HSE06 (partly with r2SCAN force constants) + T-matrix and Boltzmann transport predicts that Sn on C's site in 3C-SiC (F-43m) (neutral) (remark: the same calculation in r2SCAN missed its lab check; may not be converged in the phonon mesh) has a lattice thermal conductivity (LTC) with 1 × 10^17 defects/cm^3 at room temperature of 535 W/m·K, a phononic thermal conductivity at room temperature with 1 × 10¹⁸ defects per cubic centimeter of 500 W/m·K, a lattice thermal conductivity κ_l (300 K, 1e19 defects/cm³) of 385 W/m·K and a κ_latt(300 K) at a defect concentration of 1×10²⁰ cm⁻³ of 182 W/m·K.